* HfZrTi₂O₈ (space group I4̄m2): PBE formation enthalpy -3.21 eV/atom
* Cd₄P₆ICl (space group C2), +1.6% biaxial strain parallel to (010): LDA calculated direct band gap 1.469 eV
* SrCoSn (space group Pnma): PBE largest single-site spin moment (m_max) 0.380 Bohr magnetons
* NbWO₅ (space group I4mm): PBEsol ρ 4.636 g/cc, mean nearest-neighbour (NN) spacing 1.868 angstrom, cell parameter a 5.230 angstrom, c-axis length 9.343 angstrom, mean distance between the niobium site and the 5 closest atoms 1.931 angstrom